Simulation summary

Crystal; System; Theory; Remark; Result
aminated monoclinic HfO2(001), with 3.8 bridging NH2 and 3.8 bridging OH per nm²; MoO2Cl2 adsorbed, 1.06 nm² cell, gas at 10 Pa; transition-state theory on rev-vdW-DF2//r2SCAN+rVV10; "not checked against measurements; the slab has a lower form"; log10 of the equilibrium fractional coverage by the intact molecule, ignoring reactions (250 °C) -0.4
bare TiN(100); "MoCl5 adsorbed on a full inhibitor layer of 1,3-diisopropylimidazol-2-ylidene (bound by IiPr → C9H15N2* + ½ H2; 1.7 per nm²), 1.78 nm² cell, gas at 10 Pa"; transition-state theory on rev-vdW-DF2//r2SCAN+rVV10; "not checked against measurements; its electronic state is in doubt; with estimated vibrations"; log10 of the equilibrium fractional coverage by the intact molecule, ignoring reactions (400 °C) 0.0
alpha-cristobalite SiO2(101) with 4.9 surface OCH3 sites/nm²; MoCl5 adsorbed, 1.63 nm² cell, gas at 10 Pa; transition-state theory on r2SCAN+rVV10; not checked against measurements; log10 of the equilibrium fractional coverage by the intact molecule, ignoring reactions (250 °C) -6.7